Computed values

Compound; Case; Method; Remark; Energy change of the overall reaction per etched atom [eV]
fluorinated monoclinic ZrO2(-111) surface at a F coverage of 18.0 nm⁻²; "reaction Zr* + 4 F* + 2 H(Me2amd)(g) → Zr vacancy + ZrF2(Me2amd)2(g) + 2 HF(g) (Me2amd = N,N'-dimethylacetamidinate) at a top Zr atom (originally bonded to 6 F; already out on the surface, 6.4 Å from its lattice site), with surface reconstruction, 1.33 nm² surface cell"; rev-vdW-DF2//r²SCAN+rVV10; "r2SCAN+rVV10 missed its lab check on which materials etch; the last uptake includes an O atom's return to its site; the surface has many rebuilt forms, and lower ones may exist; the surface is metastable, as it has a lower form"; 2.89
α-AlF3(11-20) slab; reaction Al* + 3 F* + 2 CO(g) → Al vacancy + AlF3(CO)2(g) at a top Al atom (originally bonded to 5 F), in-plane supercell area: 1.39 nm2; ωB97M-V//r²SCAN+rVV10; not checked against measurements; 3.09